First-principles data

According to r2SCAN+D3(BJ), the neutral Ga vacancy (next to 1 In and 3 Se) in Ga<sub>3</sub>InSe<sub>3</sub>S in R3m (32-site supercell) has an average displacement of first-nearest-neighbor atoms away from the defect site of -0.563 Å and a displacement d<sub>max</sub> of the most displaced host atom of 1.118 Å.
At the r2SCAN level, a neutral Zn vacancy (site 6 of 7) in Zn7S2Se5 in Cm (42-atom cell) shows an average displacement of first-nearest-neighbor atoms away from the defect site of 0.042 Å and a displacement d<sub>max</sub> of the most displaced host atom of 0.113 Å.
According to HSE06, a neutral Hg-on-Se antisite (site 2 of 3) in Hg2Zn3Se5 in Cm (30-atom cell) has an average displacement of first-nearest-neighbor atoms away from the defect site of 0.068 Å and a displacement d<sub>max</sub> of the most displaced host atom of 0.805 Å.
According to r2SCAN, the neutral Au vacancy (site 3 of 3) in Cu<sub>6</sub>Au<sub>5</sub>Ni in Cmmm (36-site supercell) has an average displacement of first-nearest-neighbor atoms away from the defect site of -0.056 Å and a displacement d<sub>max</sub> of the most displaced host atom of 0.137 Å.
According to r2SCAN, neutral Li on the Sc site in Ti<sub>2</sub>ScLiO<sub>6</sub> in R3 (40-site supercell) has an average displacement of first-nearest-neighbor atoms away from the defect site of 0.035 Å and a displacement d<sub>max</sub> of the most displaced host atom of 0.103 Å.
According to r2SCAN, the neutral S vacancy in Zn<sub>4</sub>S<sub>2</sub>SeTe in Pmm2 (32-site supercell) has an average displacement of first-nearest-neighbor atoms away from the defect site of -0.180 Å and a displacement d<sub>max</sub> of the most displaced host atom of 0.792 Å.
At the r2SCAN level, neutral Al on the Si site in pyrope (Al<sub>2</sub>Mg<sub>3</sub>Si<sub>3</sub>O<sub>12</sub>) (80-site supercell) shows an average displacement of first-nearest-neighbor atoms away from the defect site of 0.115 Å and a displacement d<sub>max</sub> of the most displaced host atom of 0.141 Å.
At the r2SCAN level, neutral Si on the Sn site (site 1 of 7) in Sn<sub>7</sub>SiGe<sub>8</sub> in P1 (32-site supercell) shows an average displacement of first-nearest-neighbor atoms away from the defect site of -0.157 Å and a displacement d<sub>max</sub> of the most displaced host atom of 0.189 Å.
According to r2SCAN, neutral Te on the Se site in Zn<sub>5</sub>Se<sub>2</sub>Te<sub>3</sub> in Imm2 (30-site supercell) has an average displacement of first-nearest-neighbor atoms away from the defect site of 0.133 Å and a displacement d<sub>max</sub> of the most displaced host atom of 0.150 Å.
At the r2SCAN level, the neutral Ta vacancy (site 2 of 5) in Ta<sub>7</sub>HfC<sub>8</sub> in P2/m (32-site supercell) shows an average displacement of first-nearest-neighbor atoms away from the defect site of 0.055 Å and a displacement d<sub>max</sub> of the most displaced host atom of 0.079 Å.
According to r2SCAN, the neutral Sn vacancy (site 1 of 2) in Sn<sub>3</sub>SiO<sub>8</sub> in Immm (36-site supercell) has an average displacement of first-nearest-neighbor atoms away from the defect site of 0.071 Å and a displacement d<sub>max</sub> of the most displaced host atom of 0.154 Å.
At the r2SCAN level, the neutral Cl vacancy (site 4 of 5) in CuLi<sub>4</sub>Cl<sub>5</sub> in R3m (40-site supercell) shows an average displacement of first-nearest-neighbor atoms away from the defect site of -0.090 Å and a displacement d<sub>max</sub> of the most displaced host atom of 0.112 Å.